Computed values

compound  system  method  remark  thermochemical onset at 0 K [eV]
gas-phase dissociative ionization e⁻ + SiMe2(OMe)2 → SiMe2(OMe)⁺ + OCH3 + 2 e⁻  -  PBE0-D3(BJ)//ωB97X-D3(BJ)  not checked against measurements  10.91
gas-phase dissociative electron attachment e⁻ + Rh(acac)(chd) → Rh(chd)⁻ + acac  acac: acetylacetonato, chd: 1,3-cyclohexadiene  B2GP-PLYP-D3(BJ)//ωB97X-D3(BJ)  not checked against measurements; spin-contaminated  4.52
electron-attachment-induced NH2 loss from gas-phase Ir(NH2)3 giving Ir(NH2)2⁻  -  PBE0-D3(BJ)//ωB97X-D3(BJ)  not checked against measurements  2.36
gas-phase dissociative electron attachment e⁻ + SiMe3(NHSiMe3) → SiMe2(NHSiMe3)⁻ + CH3  -  PBE0-D3(BJ)//ωB97X-D3(BJ)  not checked against measurements  2.90
the gas-phase dissociative ionization e⁻ + C2F5Br → CF2Br + CF3⁺ + 2 e⁻  parent molecule: bromopentafluoroethane  PBE0-D3(BJ)//ωB97X-D3(BJ)  -  12.76
the gas-phase ion-pair formation e⁻ + BCl(NH2)2 → BCl(NH2)⁺ + NH2⁻ + e⁻  -  PBE0-D3(BJ)//ωB97X-D3(BJ)  not checked against measurements  11.75
gas-phase dissociative electron attachment e⁻ + AuMe2 → AuMe⁻ + CH3  -  ωB97M-V//ωB97X-D3(BJ)  not checked against measurements  0.52
gas-phase reaction e + HF → H⁺ + F + 2e  -  PBE0-D3(BJ)//ωB97X-D3(BJ)  not checked against measurements  19.26
the gas-phase dissociative electron attachment e⁻ + WCl2 → WCl⁻ + Cl  -  r2SCAN-D4//ωB97X-D3(BJ)  not checked against measurements; a ground state's spin is unsure  3.27
dissociative ionization of gaseous CF2Cl2 into CF2Cl + Cl⁺ + 2 e⁻ by electron impact  -  B2GP-PLYP-D3(BJ)//ωB97X-D3(BJ)  this method's mean absolute error is over its lab check's limit  16.21
gas-phase ion-pair formation e⁻ + GaMe2(GeH3) → GaMe(GeH3)⁺ + CH3⁻ + e⁻  -  B2GP-PLYP-D3(BJ)//ωB97X-D3(BJ)  not checked against measurements  9.12
gas-phase ion-pair formation e⁻ + BMe2(AsH3) → BMe(AsH3)⁺ + CH3⁻ + e⁻  -  r2SCAN-D4//ωB97X-D3(BJ)  not checked against measurements; the neutral has a lower form  10.11
the gas-phase dissociative electron attachment e⁻ + CoCl2(NH3) → CoCl(NH3) + Cl⁻  -  CCSD(T)//ωB97X-D3(BJ)  not checked against measurements  0.14
the gas-phase dissociative electron attachment e⁻ + SiMe(OEt) → SiMe⁻ + OEt  -  B2GP-PLYP-D3(BJ)//ωB97X-D3(BJ)  not checked against measurements; a structure keeps a stray imaginary mode  3.95
electron-attachment-induced CO loss from gas-phase W(CO)5 giving W(CO)4⁻  -  B2GP-PLYP-D3(BJ)//ωB97X-D3(BJ)  not checked against measurements  0.01
the gas-phase dissociative ionization e⁻ + NbCl5(AsH3) → NbCl4(AsH3) + Cl⁺ + 2 e⁻  -  r2SCAN-D4//ωB97X-D3(BJ)  not checked against measurements  16.15